Compound & Symmetry & System & Theory & Remark & Result \\
\hline
lithium fluoride & Fm-3m & in tension along [110], other stresses relaxed & DFT (r2SCAN) & this method missed its lab check; in r2SCAN an instability sets in before the peak & ideal tensile strength (first peak of the true stress) 14.8 GPa; ratio of the ideal strength to the Young's modulus 0.099 \\
aluminum phosphide & F-43m & in tension along [100], other stresses relaxed & HSE06 on r²SCAN geometries & the same calculation in r2SCAN missed its lab check; a rough estimate, from a coarse k-mesh; in r2SCAN an instability sets in before the peak & ideal tensile strength (estimated at r2SCAN's peak strain) 34.5 GPa \\
Σ99 (771)[1-10] symmetric tilt grain boundary in fcc Cu & - & pulled along its normal at 0 K with the lateral lattice held, 66-site bicrystal 2.5 Å across at its narrowest with boundaries 12 Å apart, 450 eV cutoff & DFT (r2SCAN) & not checked against measurements; a lower structure of the boundary exists; a rearranged structure's, as it gave way in part first, so it may depend much on the loading steps; usually a few % past an instability & ideal tensile strength (the highest normal stress) 21.3 GPa \\
titanium nitride & Fm-3m & ordered alloy formed by replacing 1 out of every 8 Ti atoms with V, neutral Ti7VN8 cell of symmetry Fm-3m, in tension along [100], other stresses relaxed & DFT (r2SCAN) & not checked against measurements; earlier instabilities weren't tested; the pure host has one before its peak & ideal tensile strength (first peak of the true stress) 34.0 GPa; engineering tensile strain at the peak stress 15 % \\
niobium trialuminide & I4/mmm & D022 structure, under a constant hydrostatic tension of 2 GPa, in tension along [001], other stresses relaxed, stress and strain counted from the hydrostatic state & RPBE & not checked against measurements; in r2SCAN an instability sets in before the peak & ideal tensile strength (first peak of the true stress) 26.0 GPa; engineering tensile strain at the peak stress 22.5 % \\
CoFe & Pm-3m & in tension along [110], other stresses relaxed & DFT (r2SCAN) & the same calculation in PBEsol missed its lab check; in PBEsol an instability sets in before the peak & ideal tensile strength (first peak of the true stress) 41.1 GPa \\
Be & P63/mmc & in tension along [0001], other stresses relaxed & DFT (PBEsol) & the same calculation in r2SCAN missed its lab check & ideal tensile strength (first peak of the true stress) 23.8 GPa \\
germanium & Fd-3m & ordered alloy formed by replacing 1 out of every 16 Ge atoms with Ga, neutral Ge15Ga cell of symmetry R3m, in tension along [111], other stresses relaxed & DFT (r2SCAN) & not checked against measurements; earlier instabilities weren't tested & ideal tensile strength (first peak of the true stress) 14.9 GPa; engineering tensile strain at the peak stress 18.6 %; change in the ideal tensile strength from the pure host's 2.6 % \\
pentatungsten trisilicide & I4/mcm & W5Si3-type structure, in tension along [100], other stresses relaxed & DFT (r2SCAN) & this method missed its lab check & ideal tensile strength (first peak of the true stress) 24.8 GPa; ratio of the ideal strength to the Young's modulus 0.062 \\